When an O atom (neighbours In at 2.06 Å (which has 5 O), In at 2.06 Å (5 O), In at 2.10 Å (5 O); 3.3 Å from the defect) at an O vacancy (charge 0; the missing O was bonded to 2 In and 1 Ga; nearest metals Ga at 1.6 Å, In at 1.7 Å, In at 2.5 Å, In at 3.5 Å and In at 3.5 Å) in amorphous InGaZnO4 cooled from the melt at 270 K/ps is calculated with LAK ΔSCF on r²SCAN geometries (remark: not checked against measurements; a learned potential made the glass), the core-level O 1s binding-energy shift (relative to its element's mean in the defect-free film) is -0.47 eV.

When an O atom (bonded to 2 Si at 1.63 to 1.64 Å with an angle of 145°; 4.1 Å from the defect's centre; 0.1 Å into the Si from the interface) at a Si dangling bond (backed by three Si) (charge +1; 1.0 Å into the Si from the interface) in a stack of HfSiO4 on (001)-oriented Si is calculated with HSE06 ΔSCF (remark: atoms' shifts narrowly missed their lab check; one small model of the interface), the core-level O 1s binding-energy shift (relative to the same atom without the defect) is 0.39 eV.

When an O atom (neighbours Zn at 1.94 Å (which has 3 O), Zn at 1.95 Å (4 O), In at 2.10 Å (6 O), Zn at 2.16 Å (4 O); 2.48 Å from the defect) at interstitial H (charge -1; as H on metal; nearest metals Zn at 1.7 Å, Zn at 1.8 Å, Zn at 2.5 Å, Zn at 2.6 Å and Zn at 3.0 Å) in a-In-Zn-O (cation ratio In:Zn = 1:3) is calculated with r²SCAN ΔSCF (remark: not checked against measurements; a learned potential made the glass; usually not the lowest form at this charge; includes a lasting rearrangement of the glass; without the cell's charged background, about 0.2 eV higher per unit of positive charge), the core-level O 1s binding-energy shift (relative to its element's mean in the defect-free film) is -0.46 eV.

When an O atom (bonded to 3 Al of the surface) of the adsorbed product of the step MoO2Cl2 → MoOCl2* + O* on uncovered (111) face of aluminum (coverage 0.91 per nm²) is calculated with RPBE ΔSCF on r²SCAN+rVV10 geometries (remark: not checked against measurements; the product may have lower forms), the core-level O 1s binding-energy shift (relative to O bonded to Mo in gaseous MoO2Cl2, after adding the adsorbate-free surface's work function) is -3.34 eV.

We ran PBEsol ΔSCF on HSE06 geometries on an O atom (bonded to 1 Si at 1.64 Å and 2 Hf at 2.12 to 2.31 Å; 2.6 Å from the defect's centre; 0.2 Å into the amorphous SiO2 from the interface) at interstitial H (charge -1; 0.5 Å into the amorphous SiO2 from the interface) in a stack of amorphous HfO2 on amorphous SiO2 (remark: atoms' shifts narrowly missed their lab check; one small model of the interface; includes a wider rearrangement of the stack; includes this model's interface dipole) and found that its core-level O 1s binding-energy shift (relative to the mean line inside the amorphous HfO2 without the defect) is 0.68 eV, its initial-state part of the O 1s shift (relative to the mean line inside the amorphous HfO2 without the defect) is 0.07 eV and its final-state (screening) part of the O 1s shift (relative to the mean line inside the amorphous HfO2 without the defect) is 0.61 eV.

When interstitial hydrogen in zircon (O4SiZr) (charge +1, atom: O with 1 H at 1.00 Å, 1 Si at 1.71 Å and 2 Zr at 2.32 to 2.49 Å, 1.0 Å from the defect) is calculated with PBEsol ΔSCF on r²SCAN geometries (remark: such values missed their lab check), the core-level O 1s binding-energy shift (relative to the perfect crystal) is 2.61 eV.

We ran HSE06 ΔSCF on r²SCAN geometries on an O atom (neighbours In at 2.14 Å (which has 6 O), In at 2.21 Å (5 O), In at 2.27 Å (5 O), In at 2.36 Å (5 O); 1.92 Å from the defect) at an O vacancy (charge +2; the missing O was bonded to 2 In and 1 Zn; nearest metals In at 1.9 Å, Zn at 2.0 Å, In at 2.2 Å, In at 3.0 Å and In at 3.2 Å) in amorphous In-Zn oxide (In:Zn = 5:1) (remark: not checked against measurements; a learned potential made the glass; the structure isn't a minimum in HSE06; without the cell's charged background, about 0.2 eV higher per unit of positive charge) and found that its core-level O 1s binding-energy shift (relative to its element's mean in the defect-free film) is 0.40 eV.

We ran r²SCAN ΔSCF on an O atom (neighbours Zn at 1.96 Å (which has 4 O), Zn at 1.99 Å (4 O), In at 2.20 Å (5 O), In at 2.26 Å (6 O)) in a-In-Zn-O (cation ratio In:Zn = 1:2) (defect-free, quenched sample 2) (remark: not checked against measurements; a learned potential made the glass) and found that its core-level O 1s binding-energy shift (relative to its element's mean in the defect-free film) is 0.18 eV.

When interstitial hydrogen in sinoite (N2OSi2) (charge +1, atom: O with 2 Si at 1.61 to 1.66 Å, 3.6 Å from the defect) is calculated with PBEsol ΔSCF on r²SCAN geometries (remark: such values missed their lab check), the core-level O 1s binding-energy shift (relative to the perfect crystal) is 1.01 eV.

We ran LAK ΔSCF on r²SCAN geometries on an O atom (of a hydroxyl; neighbours Ga at 1.92 Å (which has 5 O), In at 2.21 Å (6 O), In at 2.52 Å (6 O); H at 0.969 Å; 0.97 Å from the defect) at interstitial H (charge +1; as a hydroxyl; nearest metals Ga at 2.4 Å, In at 2.6 Å, Ga at 2.9 Å, In at 3.0 Å and In at 3.2 Å) in a-In-Ga-O (cation ratio In:Ga = 1:1) (remark: a learned potential made the glass; without the cell's charged background, about 0.2 eV higher per unit of positive charge) and found that its core-level O 1s binding-energy shift (relative to its element's mean in the defect-free film) is 2.25 eV.

We ran LAK ΔSCF on r²SCAN geometries on an O atom (neighbours Ga at 1.82 Å (which has 4 O), Zn at 1.92 Å (4 O), Zn at 1.95 Å (3 O); 3.47 Å from the defect) at an O vacancy (charge 0; the missing O was bonded to 2 In and 2 Zn; nearest metals Zn at 1.7 Å, In at 2.2 Å, In at 2.6 Å, Zn at 3.0 Å and Ga at 3.1 Å) in amorphous indium gallium zinc oxide with an atomic ratio of In:Ga:Zn = 1:1:2 (remark: not checked against measurements; a learned potential made the glass) and found that its core-level O 1s binding-energy shift (relative to its element's mean in the defect-free film) is -0.62 eV.

We ran HSE06 ΔSCF on r²SCAN geometries on phosphorus incorporated on the aluminum sublattice in alpha-Al2O3 (R-3c) (charge +2, atom: O with 1 P at 1.69 Å and 3 Al at 1.96 to 2.24 Å, 1.7 Å from the defect) (remark: such values missed their lab check) and found that its core-level O 1s binding-energy shift (relative to the perfect crystal) is 1.69 eV.